Calculated properties

Zr6CoAu2 (P-62m) was studied in DFT-r2SCAN, where its interband imaginary permittivity ε″ at 0.5 eV equals 96, its interband imaginary permittivity ε″ at 0.75 eV equals 69, its interband imaginary permittivity ε″ at 1 eV equals 39, its interband imaginary permittivity ε″ at 1.25 eV equals 29, its interband imaginary permittivity ε″ at 1.5 eV equals 28 and its interband imaginary permittivity ε″ at 2 eV equals 19.
RuCr4W (F-43m) was studied in DFT-r2SCAN, where its interband imaginary permittivity ε″ at 3 eV equals 22 and its interband imaginary permittivity ε″ at 5 eV equals 12.
Within DFT-r2SCAN, CrCeGe3 (P6_3/mmc) is found to have an interband imaginary permittivity ε″ at 3 eV of 20 and an interband imaginary permittivity ε″ at 5 eV of 11.
Within DFT-r2SCAN, SnInBa (P-6m2) is found to have an interband imaginary permittivity ε″ at 3 eV of 13 and an interband imaginary permittivity ε″ at 5 eV of 6.3.
Within DFT-r2SCAN, VTa3Ge2C2 (P3m1) is found to have an interband imaginary permittivity ε″ at 3 eV of 16 and an interband imaginary permittivity ε″ at 5 eV of 12.
Within DFT-r2SCAN, GaCoFeGe (F-43m) is found to have an interband imaginary permittivity ε″ at 0.5 eV of 26, an interband imaginary permittivity ε″ at 0.75 eV of 29, an interband imaginary permittivity ε″ at 1 eV of 30, an interband imaginary permittivity ε″ at 1.25 eV of 30, an interband imaginary permittivity ε″ at 1.5 eV of 33 and an interband imaginary permittivity ε″ at 2 eV of 20.
LaYCuSi3 (Fmmm) was studied in DFT-r2SCAN, where its interband imaginary permittivity ε″ at 3 eV equals 14 and its interband imaginary permittivity ε″ at 5 eV equals 8.6.
Within DFT-r2SCAN, Rh5Ge2Si (Pbam) is found to have an interband imaginary permittivity ε″ at 3 eV of 13 and an interband imaginary permittivity ε″ at 5 eV of 8.4.
SnRh5Ti2 (Pbam) was studied in DFT-r2SCAN, where its interband imaginary permittivity ε″ at 3 eV equals 32 and its interband imaginary permittivity ε″ at 5 eV equals 8.6.
Within DFT-r2SCAN, CaMg5Au6 (P2/m) is found to have an interband imaginary permittivity ε″ at 3 eV of 2.6 and an interband imaginary permittivity ε″ at 5 eV of 3.4.
ScPTe (Pmmn) was studied in r²SCAN+rVV10, where its interband imaginary permittivity ε″ at 0.5 eV equals 9.2, its interband imaginary permittivity ε″ at 0.75 eV equals 7.9, its interband imaginary permittivity ε″ at 1 eV equals 10, its interband imaginary permittivity ε″ at 1.25 eV equals 8.6, its interband imaginary permittivity ε″ at 1.5 eV equals 5.9 and its interband imaginary permittivity ε″ at 2 eV equals 5.2.
Within DFT-r2SCAN, LaPd3Al5 (Cmcm) is found to have an interband imaginary permittivity ε″ at 3 eV of 10 and an interband imaginary permittivity ε″ at 5 eV of 6.2.
Within DFT-r2SCAN, In2Zn2LaCa2 (R-3m) is found to have an interband imaginary permittivity ε″ at 3 eV of 11 and an interband imaginary permittivity ε″ at 5 eV of 5.8.
Within DFT-r2SCAN, SnPdNiMg (F-43m) is found to have an interband imaginary permittivity ε″ at 3 eV of 13 and an interband imaginary permittivity ε″ at 5 eV of 9.2.
Within DFT-r2SCAN, PdRh4La2As3 (P-4m2) is found to have an interband imaginary permittivity ε″ at 0.5 eV of 51, an interband imaginary permittivity ε″ at 0.75 eV of 36, an interband imaginary permittivity ε″ at 1 eV of 34, an interband imaginary permittivity ε″ at 1.25 eV of 26, an interband imaginary permittivity ε″ at 1.5 eV of 22 and an interband imaginary permittivity ε″ at 2 eV of 17.
CaPdPt3B (P6/mmm) was studied in DFT-r2SCAN, where its interband imaginary permittivity ε″ at 0.5 eV equals 74, its interband imaginary permittivity ε″ at 0.75 eV equals 52, its interband imaginary permittivity ε″ at 1 eV equals 38, its interband imaginary permittivity ε″ at 1.25 eV equals 31, its interband imaginary permittivity ε″ at 1.5 eV equals 26 and its interband imaginary permittivity ε″ at 2 eV equals 19.